Calculated properties

coherently strained Au on Fe(100), 3 monolayers by r2SCAN+rVV10 -> vacuum level relative to the Fermi level 5.31 eV, d_min(first layer–Fe_sub) 2.69 Å, Bader atomic charge averaged over the first layer -0.33 e, abs(m_s) per atom in the topmost layer, Hirshfeld partitioning 0.02 μB, top-layer d-band center, ε_d − E_F -3.50 eV
H-precovered Si(001)-(2×1), reaction site excepted, with one Sb atom in the subsurface directly under the site, reaction SiHCl3(g) → SiHCl2* + Cl* (dissociative adsorption) at the two atoms of one dimer (bare Si and bare Si), 2.36 nm² cell by RPBE//r2SCAN+rVV10 (remark: r2SCAN+rVV10 missed its lab check on barriers; a lower path may exist) -> E_a (relative to the adsorbed state) 0.34 eV, ΔE‡ measured from the infinitely separated reactants 0.60 eV, E_a,rev 1.30 eV, overall kinetic barrier (largest cumulative energy climb between any state and a later one) 0.60 eV
α-cristobalite SiO2(101) with 4.9 Q³ silanols/nm², Si atom (in ClH2OSi; bonded to H, O and Cl, and to O of the surface) of the adsorbed product of the step O-SiHCl2* + H2O → O-SiHCl(OH)* + HCl (earlier: SiHCl3 binds at O-H and loses Cl as HCl), coverage 0.61 per nm² by r2SCAN+rVV10 (remark: the product may have lower forms) -> bond length d(Si-H) 1.46 Å, bond length d(Si-O) 1.63 Å, bond length d(Si-Cl) 2.05 Å, Si–O bond length to the surface 1.61 Å, height above the topmost non-hydrogen atom of the adsorbate-free surface 1.5 Å
clean W(110), reaction SiMe3(NEt2) → C7H18NSi* + H* (by C-H scission; SiMe3(NEt2) = (diethylamino)trimethylsilane), 1.13 nm² cell by RPBE//r2SCAN+rVV10 (remark: r2SCAN+rVV10 missed its lab check on barriers) -> activation energy E_a referenced to the adsorbed state 0.68 eV, transition-state level, with the zero of energy at the separated reactants 1.70 eV
Cl on O's site in amorphous In-Ga-Zn oxide (In:Ga:Zn = 2:3:1) by HISS (remark: a learned potential made the glass; not checked against measurements; some of its traps are shallow in r2SCAN, and may ionise in a larger cell) -> transition energy E(+1/-1), standard deviation over sites 0.45 eV
self-trapped holes (a peroxide at charge +2) in amorphous In-Zn oxide (In:Zn = 1:1), Fermi level at the conduction band minimum, against the perfect film by HSE06 (remark: a learned potential made the glass; not checked against measurements, and a related check on crystals missed) -> standard deviation over sites at the top of the valence band of the formation energy (charge +2) 0.50 eV
zinc-blende AlP (F-43m), interstitial Ti, in the growth that favours it most, with chemical potentials relative to the elements of -1.31 eV for Ti by r2SCAN with HSE06 band edges (remark: a lower state may be missing; not checked against measurements) -> formation energy E_f of the defect with charge +2 for a Fermi level at the top of the valence band 0.42 eV, formation energy E_f of the defect with charge +1 for a Fermi level at the top of the valence band 1.28 eV, formation energy ΔE_f with the Fermi level at the center of the bandgap 2.42 eV
ZnTe (F-43m), antiphase boundary on (110), after sliding sideways from the ideal structure, under 3% tensile strain along the plane's normal, counting the work against that constant stress by LDA on r2SCAN geometries (remark: not checked against measurements) -> planar fault energy 1093 mJ/m²
M-phase (P21/c) ZrO2 (010) film with 6 layers of metal ions and vacuum on both sides, with 1 HF taken up on each face per 27 Å² cell by HSE06 on r2SCAN+rVV10 geometries (remark: this method missed its lab check; sensitive to the arrangement of H; the k-mesh can miss a band edge) -> E_vac − E_VBM(bulk) averaged over both surfaces 8.59 eV
Mn_6 cluster on an h-BN monolayer, unreacted with the surface by HSE06+D3(BJ)//r2SCAN+rVV10 (remark: the same calculation in r2SCAN+rVV10 missed its lab check; the program warned about an electronic state) -> energy of the heaped or upright form less the flat-lying form -0.98 eV
reaction Me-amd* → CH3NC(CH2)NCH3* + H* on Si-terminated NiSi2(111), Me-amd: N,N'-dimethylacetamidinate by RPBE//rev-vdW-DF2 -> activation barrier relative to the adsorbed reactant 1.16 eV
C2H4 adsorbed on the (0001) face of β-Si3N4 carrying 6.0 × 10¹⁴ cm⁻² OH and 6.0 × 10¹⁴ cm⁻² NH, coverage 0.67 per nm², intact by r2SCAN+rVV10 (remark: the surface is metastable, as it has a lower form) -> deformation energy of the substrate 0.03 eV, adsorbate preparation energy 0.00 eV, interaction term of the adsorption energy, with adsorbate and surface in their deformed geometries -0.32 eV, ΔE_c,nl on adsorption (nonlocal dispersion term) -0.15 eV, ΔE_ZPE on adsorption 0.04 eV, harmonic wavenumber of the highest-frequency adsorbate mode 3223 1/cm
MoCl2(a) + H(a) → MoCl(a) + HCl(a) on tetragonal MoSi2(112) (Si-terminated) by harmonic transition-state theory on RPBE//rev-vdW-DF2 -> log10 of the site-normalized forward rate constant in s⁻¹ at unit coverages, 200 °C -3.9, log10 of the site-normalized forward rate constant in s⁻¹ at unit coverages, 300 °C -0.8, log10 of the site-normalized forward rate constant in s⁻¹ at unit coverages, 400 °C 1.4, common logarithm of the rate constant of the back reaction in s⁻¹ per site, at 300 °C and unit coverages 9.1
La in place of Hf at the 180° domain wall on (100) in polar orthorhombic (Pca21) Hf0.5Zr0.5O2, with the tetragonal pattern kept and the polar layers in register, cations ordered in planes that alternate along c, charge -1, defect at (0, 0, 0) of the non-polar parent's cell, one defect per 51 Å² of wall by r2SCAN+rVV10 (remark: not checked against measurements; the fixed cell favours places midway through a step; uncorrected for its images' field, which can attract the wall) -> defect-to-DW binding energy (positive means attraction) 0.067 eV
[Cu(H2O)4]⁺(aq) + C2O4²⁻(aq) ⇌ [Cu(C2O4)(H2O)]⁻(aq) + 3 H2O, ligand, in any protonation state: oxalate by ωB97M-V/SMD//B3LYP-D4 with 12 explicit outer waters plus a DLPNO-CCSD(T) correction found without them (remark: the same calculation in ωB97M-V/SMD missed its lab check; the method's mean absolute error on like measurements is 2.3 log units) -> log10 of the complex formation constant at 25 °C 5.7
CH3* on CH3C-precovered Ir(111), 5.8 CH3C nm⁻², 1.03 nm² cell by optB88-vdW//rev-vdW-DF2 (remark: the same calculation in rev-vdW-DF2 missed its lab check on clean surfaces) -> E_ads (negative if bound) -2.08 eV, E_ads − E_ads(clean surface), positive if weaker 0.11 eV
beta-gallium(III) oxide, Te-on-O substitution (Te_O), on the O site with 3 Ga neighbours at a mean 1.91 Å, net spin 0 μB at charge +4 and 1 μB at charge +3 by DD-r2SCAN + one-dimensional multiphonon theory with HSE06 coupling (remark: the same atoms are lower as another defect; a lower electronic state was found; one charge is never the lowest (negative U); one vibration describes it poorly; an unsure charge correction; from an extrapolated curve; such values missed their lab check badly, and real capture can be far faster) -> direct nonradiative multiphonon electron capture cross section at T = 300 K, initial charge state +4 4.4e-15 cm²
gaseous SnFCl3⁺, doublet, cation of: trichlorofluorotin by ωB97X-D3(BJ) -> widest Cl–Sn–F angle 118 °
*Ir(CH2CHCH2)3 → *Ir(CH2CHCH2)2(CH2CHCH) + *H on the Al/Ir-terminated IrAl(110) facet by RPBE//rev-vdW-DF2 (remark: this method puts whole depositions too far uphill) -> ΔE_rxn (species adsorbed separately) -1.51 eV
O at the coincidence-site-lattice (CSL) interface of Cu(111) and trigonal Ta2N(0001) with Ta termination, most stable interstitial site, one solute atom per 0.72 nm², matched at 13:9 surface cells, rotated by 13.9°, Ta2N strained by -1.2% and -1.2% by r2SCAN (remark: not checked against measurements; an idealized interface, with no sites tried inside the Ta2N) -> solute binding energy relative to an interstitial site in bulk Cu, negative if bound -2.54 eV
amorphous InGaZnO4, In atom (neighbours O at 2.02, 2.10, 2.11 and 2.12 Å; nearest metal Ga at 3.15 Å; 2.68 Å from the defect) at interstitial H (charge 0; as H on metal; nearest metals Zn at 1.7 Å, In at 2.1 Å, In at 2.7 Å, In at 3.1 Å and Ga at 3.3 Å) by HSE06 on r2SCAN geometries (remark: a learned potential made the glass; the structure isn't a minimum in HSE06; this method's Ga and In couplings were 30 to 70% too small in two measured radicals; the isotropic part lacks core polarization; this form is never the stable one in HSE06) -> a_iso(¹¹⁵In) -84.4 MHz, smallest-magnitude principal value of the ¹¹⁵In hyperfine tensor -81.7 MHz, principal ¹¹⁵In hyperfine coupling constant of intermediate magnitude -83.0 MHz, ¹¹⁵In A-tensor principal value (largest by absolute value) -88.4 MHz
4H-SiC (P63mc), C on Si's site next to F on C's site, 4H polytype, charge +3, Cs symmetry, local vibrational mode: the highest of 2 by r2SCAN -> fraction of the mode's kinetic energy localized on the defect's C atom 0.54, kinetic-energy fraction of the mode carried by the higher-contributing of 2 C atoms 1.52 Å from the defect's C 0.15, fraction of the mode's kinetic energy on a C atom 1.52 Å from the defect C (smaller fraction of 2 such atoms) 0.13, E_kin(atom)/E_kin(mode) for one C at 1.53 Å from the defect C 0.06, polar angle θ of the displacement relative to c (defect C) 87 °
gas-phase dissociative ionization e⁻ + SnCl3(NEt2) → SnCl2(NEt2)⁺ (as loosely held pieces) + Cl + 2 e⁻ by B2GP-PLYP-D3(BJ)//ωB97X-D3(BJ) (remark: not checked against measurements) -> E_th (thermochemical, 0 K) 9.22 eV
the gas-phase dissociative ionization e⁻ + CoCp(C2H4) → CoCp⁺ + C2H4 + 2 e⁻ by PBE0-D3(BJ)//ωB97X-D3(BJ) (remark: not checked against measurements) -> E_th (thermochemical, 0 K) 8.53 eV